* cubic cesium silver bismuth bromide: r2SCAN+D3 highest phonon frequency as q → 0 including the nonanalytic term 180 cm^-1